Calculated properties

AlIn$_2$MgSr in #119 by r2SCAN+SOC → formation energy -0.4 eV per atom
Mo$_2$SSe$_2$Te$_3$W in #8 by r2SCAN+rVV10 → shortest distance from Mo to its first shell of neighbours 2.408 Å, longest distance from Mo to its first shell of neighbours 2.723 Å